Calculated properties

formula, symmetry, system, theory, remark, result
TlCuF₃, I4/mcm, -, DFT (r2SCAN), -, maximum atomic magnetic moment μ_max 0.72 μ_B; spontaneous magnetization 0.00 T; energy of the lowest non-ferromagnetic order relative to the ferromagnetic state -60 meV per magnetic atom
La₂NdCuAl₂O₉, P2/c, -, hybrid DFT (HSE06), 4f levels left out, calculated minimum vertical gap between the valence and conduction bands 2.22 eV
(041)-oriented Sr₂CaNiCu₂ surface, Cmcm, nonmagnetic calculation, DFT (r2SCAN), -, work function 2.54 eV
BiCu₂₄As₇S₃₂, Cm, -, r2SCANh, -, formation enthalpy -0.30 eV atom⁻¹